First-principles data

* O dangling bond (backed by two Al) near the interface of amorphous Al2O3 on monolayer MoS2, 0.9 Å into the amorphous Al2O3 from interface 2: r²SCAN+rVV10 (remark: one site in one model; shallow levels aren't counted; a metastable neutral radical may be missing) stable charge across the gap of monolayer MoS2 -1 e
* an O vacancy near the interface of amorphous HfO2 on monolayer MoS2, 5.2 Å into the amorphous HfO2 from interface 1, at a site bonded to 4 Hf: HSE06+D3(BJ) (remark: one site in one model; shallow levels aren't counted; a nearby site is lower; a lower state of another sort isn't counted; a lower structure may be missing) stable charge across the gap of monolayer MoS2 2 e